r2SCAN+rVV10//rev-vdW-DF2 predicts that Al(CH3)2Cl(ads) → Al(CH3)Cl(ads) + CH3(ads) on mixed-terminated (Al/Ru) RuAl(110) (remark: this method puts whole depositions too far uphill; the slab's lower magnetic state isn't used) has a reaction energy for separately adsorbed reactants and products of -0.26 eV. r2SCAN+rVV10 gives the reaction OH* + AcOH → OAc* + H2O (surface group's replacement) on hydroxylated (0001) surface of hexagonal La2O3 with 10.0 OH groups per nm² (periodic surface cell, 1.20 nm²) (remark: not checked against measurements; the product isn't quite the equation's) a reaction energy from separated reactants to separated products of -0.81 eV, a reaction energy from separated reactants to adsorbed products, before desorption of -1.28 eV and an energy of desorption of the gaseous product of 0.47 eV. RPBE//rev-vdW-DF2 gives the Al(C2H5)(CH3)* → Al(C2H5)* + CH3* step on Al-terminated D0₂₃ ZrAl3(110) (remark: this method puts whole depositions too far uphill) a reaction energy for separately adsorbed reactants and products of -0.29 eV. rev-vdW-DF2 predicts that the reaction HfHCpCl2* → HfCpCl2* + H* on Hf/N-terminated HfN(100) (remark: this method puts whole depositions too far uphill) has a reaction energy for separately adsorbed reactants and products of 0.76 eV. r2SCAN+rVV10//rev-vdW-DF2 gives the formation of CH3CHOH* and H* from CH3CH2OH* on the Ir(111) slab with Cp preadsorbed at a surface density of 1.9 nm⁻² (cell cross-section 1.61 nm^2) (remark: not checked against measurements; the layer has a lower arrangement that the search missed) a reaction energy for separately adsorbed reactants and products of -0.33 eV. r2SCAN+rVV10//rev-vdW-DF2 predicts that surface decomposition of SiClI3* to SiClI2* + I* on the Si termination of Mo5Si3(110) (remark: not checked against measurements) has a reaction energy for separately adsorbed reactants and products of -0.47 eV. rev-vdW-DF2 gives *BH3 → *BH2 + *H on Mo(110) predosed with iodine to 6.2 atoms nm⁻² (cell cross-section 1.12 nm^2) (remark: not checked against measurements) a reaction energy for separately adsorbed reactants and products of -0.36 eV. rev-vdW-DF2//r2SCAN+rVV10 gives the etch step *RuO3 + *O → RuO4(g) (the Ru is an adatom, and takes O from the terrace) on Ru(10-10) with 1.1 O per nm² on its terrace (0.92 nm² cell) (remark: not checked against measurements; its electronic state is in doubt; r2SCAN+rVV10's magnetism here may be an artefact) a reaction energy to the separated products of 7.25 eV, a surface reaction energy before product desorption of 0.12 eV and a ΔE_des of the gaseous product of 7.13 eV. rev-vdW-DF2//r2SCAN+rVV10 gives the etch step Cl2(g) → Cl (on a further Ge) + Cl (on a further Ge), with the surface's Ge-Ge and Ge-Ge parted, and Ge-F formed (the first reaction of Cl2 near the Ge-Ge back bond of (*Ge)GeF3; once the site has reacted with 2 F2) on Ge(111):F with one F per top Ge (1.25 nm^2 surface supercell) (remark: not checked against measurements; a ligand bridges two atoms, which the equation doesn't show; an adsorbed atom starts beneath the surface) a ΔE_rxn (separated reactants → product) of -1.29 eV. r2SCAN+rVV10//rev-vdW-DF2 predicts that the reaction RhCp(CO)* → Rh(CO)* + (Cp)* on Rh(100) (remark: this method puts whole depositions too far uphill; a ligand is bound by another atom than usual; an adsorbate's ring lies on the surface, and has nearly left its metal) has a reaction energy for separately adsorbed reactants and products of -0.25 eV. RPBE//r2SCAN+rVV10 gives the reaction O-H* + O-Ti(OEt)3* → (O)2Ti(OEt)2* + EtOH (later ligand exchange; following O-H* + Ti(OEt)4 → O-Ti(OEt)3* + EtOH; the grafted Ti is bonded to one O and one OH of the surface) on hydroxylated anatase TiO2(001), with 4.7 terminal OH per nm² (1.28 nm² cell) (remark: not checked against measurements) a reaction energy to the separated products of -0.48 eV, an energy of reaction to the separated products, best of the sites examined of -0.57 eV, a ΔE_rxn (adsorbed products, before desorption) of -0.31 eV and an energy of desorption of the gaseous product of -0.17 eV. optB88-vdW//rev-vdW-DF2 gives the bond scission step SiHCl3* → SiHCl2* + Cl* on the Co/Si-terminated (100) facet of CoSi decorated with Co adatoms at 20.5 nm⁻² (cell cross-section 1.17 nm^2) (remark: not checked against measurements; it may split as it lands; an adsorbed state may be short-lived) a reaction energy for separately adsorbed reactants and products of -2.24 eV. HSE06-D3(BJ)//r2SCAN+rVV10 with a CCSD(T) cluster correction gives the reaction N-SiH2(NEt2)* + NH2 → N-SiH2(NEtCHMe)* + NH3 (hydrogen abstraction by a radical; following N-H* + SiH2(NEt2)2 → N-SiH2(NEt2)* + HNEt2; the grafted Si is bonded to one NH of the surface) on β-Si3N4(0001) with respective NH2 and NH surface densities of 6.0 and 6.0 nm⁻² (slab area 1.50 nm² per cell) (remark: not checked against measurements) a reaction energy from separated reactants to separated products of -0.69 eV, a reaction energy from isolated reactants to adsorbed products (before desorption) of -0.83 eV and a volatile by-product desorption energy of 0.13 eV. optB88-vdW//rev-vdW-DF2 predicts that the reaction CHNH* → CH* + NH* on Al-terminated Ni2Al3(10-11) (remark: not checked against measurements) has a reaction energy for separately adsorbed reactants and products of -1.33 eV. rev-vdW-DF2 predicts that the reaction HF* + O* → OH* + F* on Al/Cu-terminated η2-CuAl(001) (axes b < c < a) (remark: not checked against measurements) has a reaction energy for separately adsorbed reactants and products of -1.65 eV. r2SCAN+rVV10//rev-vdW-DF2 predicts that the reaction C2H6* → 2 CH3* on Al/Cu-terminated θ-CuAl2(101) (remark: not checked against measurements) has a reaction energy for separately adsorbed reactants and products of -0.26 eV. r2SCAN on r2SCAN+rVV10 geometries gives the reaction Si-O + CH3OH → Si-OCH3 + H-O of one molecule with one Si-O bond in hydrogen-free silicon oxycarbide glass with 9 atomic percent carbon (simulated as Si42C10O64) (one representative site, d(Si–O) = 1.67 Å, ∠Si–O–Si = 131°, attacked Si bound to 3 O + 1 C, leaving O to 2 Si) (remark: the same calculation in r2SCAN+rVV10 missed its lab check on reaction energies; the glass is a bond-switching model) an energy of the product minus that of the free molecule plus the empty glass of 0.80 eV. r2SCAN+rVV10 gives the etch step (*Si)3Si(OH) + OH(g) → Si-O-Si, with the radical bridging the two atoms whose bond has parted (OH• breaking the Si-Si back bond) on Si(111):H with one H per top Si (1.15 nm^2 surface supercell) (remark: not checked against measurements; its electronic state is in doubt) a ΔE_rxn (separated reactants → product) of -2.00 eV. r2SCAN+rVV10 predicts that the reaction Si-C + CH3OH → Si-OCH3 + H-C of one molecule with one Si-C bond in amorphous SiOCN with 11% H (modelled as Si40O40N18C10H14) (at one 1.86 Å bond picked as typical, with the attacked Si bonded to 2 O, 1 N and 1 C, and the leaving C to 2 H and 2 Si at angles of 109°, 110° and 112° to the bond) (remark: this method missed its lab check on reaction energies; the glass is a bond-switching model; other bonds change too) has an energy of the product minus that of the free molecule plus the empty glass of 1.36 eV. r2SCAN+rVV10 gives the reaction Ge-Se + HF → Ge-F + H-Se of one molecule with one Ge-Se bond in amorphous-phase GeSe (at a typical bond of length 2.37 Å, where the Ge under attack has 2 Se and 2 Ge neighbors and the departing Se has 2 Ge, at 107° to the bond) (remark: this method missed its lab check on reaction energies; a learned potential made the glass) an energy of the product minus that of the free molecule plus the empty glass of 0.44 eV. rev-vdW-DF2 on r2SCAN+rVV10 geometries predicts that the reaction Ga-O + CH3OH → Ga-OCH3 + H-O of one molecule with one Ga-O bond in amorphous InGaZnO4 (at one 1.84 Å bond picked for a low transition state, with the attacked Ga bonded to 4 O, and the leaving O to 3 Ga at angles of 114° and 152° to the bond) (remark: the same calculation in r2SCAN+rVV10 missed its lab check on reaction energies; a learned potential made the glass; other bonds change too; the search is unsure in glasses with a metal; the attacked bond doesn't fully break) has an energy of the product minus that of the free molecule plus the empty glass of 0.89 eV. r2SCAN+rVV10//rev-vdW-DF2 gives the reaction Mo((CH3)3CN)2(N(CH3)2)* → Mo((CH3)3CN)(N(CH3)2)* + (CH3)3CN* on Mo/Si-terminated tetragonal MoSi2(110) (remark: this method puts whole depositions too far uphill) a reaction energy for separately adsorbed reactants and products of -0.99 eV. r2SCAN+rVV10//rev-vdW-DF2 gives the reaction Hacac* → acac* + H* on Ni/Si-terminated NiSi(010) (axes b < a < c) (Hacac: acetylacetone (enol), acac: acetylacetonate) (remark: not checked against measurements) a reaction energy for separately adsorbed reactants and products of -1.13 eV. RPBE//rev-vdW-DF2 gives dmap release from surface-bound Al(C2H5)2(dmap) on Al-terminated NiAl(100), with both fragments remaining adsorbed (dmap: 1-dimethylamino-2-propoxide) (remark: this method puts whole depositions too far uphill) a reaction energy for separately adsorbed reactants and products of -0.55 eV.